Computed values

Task: estimate the r²SCAN+D3(BJ) result for Se$_{2}$S (#5) (under biaxial strain of +0.5% in the (010) plane) (remark: doubtful: it relaxed to a cell whose proportions differ from the given one's by over 8%).
Answer: volume per atom 26.4 Å³ per atom